Simulation summary

## ZrSe2O8 in Pnma, #62
DFT-r2SCAN results
VB1–VB2 splitting: 0.00 eV

## CaBaTe2 in C2/m, #12
r2SCAN+rVV10 results
VB1–VB2 splitting: 0.00 eV

## RbSn2Br5 in I4/mcm
r2SCAN+rVV10 results
VB1–VB2 splitting: 0.00 eV

## C19H17NS in P-1, #2
r2SCAN+rVV10 results
VB1–VB2 splitting: 0.00 eV